According to HSE06, near-interface C_O after H addition in a stack of amorphous Al2O3 on (001)-oriented bixbyite In2O3 (in bixbyite In2O3, 6.2 Å from interface 1) (remark: one site in one model; includes a wider rearrangement of the stack; this method missed its lab check) has a +3/-1 transition level above the VBM of bixbyite In2O3 of 2.51 eV.